interstitial N in the Ru(10-10) subsurface, N adlayer at 4.3 at./nm² (3 at./cell), most weakly held atom buried at its energetically preferred site no more than 2.15 Å down, rest of the layer still on the surface by rev-vdW-DF2 → lowest of three vibrational eigenfrequencies with only the N atom free to move 332 cm-1, frequency ν of the second stiffest of the three localized N modes with the host held fixed 500 cm-1, highest of the three N normal-mode frequencies in a rigid host 729 cm-1
the transition state for diffusion of N into the ferromagnetic Co(0001) surface, the most weakly bound atom of an adsorbed layer of 4.2 N atoms/nm² (2 per cell), with the others left on the surface, between its most stable site up to 2.15 Å deep and that 2.15 to 4.3 Å deep by rev-vdW-DF2 → lower of the two N vibrational frequencies perpendicular to the path (host atoms fixed) 726 cm-1, frequency ν of the stiffer of the two N vibrations perpendicular to the diffusion path, host held fixed 739 cm-1